| formula | symmetry | system | functional | energy relative to the unstrained structure [meV atom⁻¹] | shear stress [GPa] |
|---|---|---|---|---|---|
| CsSnH | No. 40 | shear strain of +2.25% between the [010] and [100] directions | LDA | 0.125 | 0.059 |